{"compound": "rhombohedral AuAlN₂", "space_group": "R3m, no. 160", "method": "PET-MAD-S 1.6 (machine-learned potential)", "lowest q = 0 optical phonon frequency ν_opt (minus sign if imaginary) [1/cm]": 108.4}